Calculations on the (110) surface of Ni2Ge3O8 (C2/m) (9.8 Å film) with r²SCAN+rVV10 yield an IP of 6.6 eV.
With LDA, we obtain for a tetragonal BeSiTe4Tl2(100) slab (I-42m) (4.2 Å thick film) an IP of 5.3 eV.
With PBEsol, we obtain for an orthorhombic SeTe(001) slab (P212121) (11.2 Å thick film) an IP of 4.7 eV.
Calculations on a rhombohedral CsHSe(11-20) slab (R3m) (14.0 Å thick film) with sX-LDA yield an IP of 5.0 eV.